Computed values

We ran r²SCAN+rVV10 on substitutional Zr on the Ca site in tetragonal Ca2MnPd3As4 (calcium manganese palladium arsenide) [P-4m2] (1 in 8) (remark: doubtful: it includes the strain energy of another functional's geometry) and found that its substitution energy is 1.25 eV. We ran PET-OMAD-S (machine-learned potential) on substitutional Sn on the Zn site in tetragonal Ir2Zn2Ga intermetallic [P4/mbm] (1 in 12) and found that its substitution energy is 0.07 eV.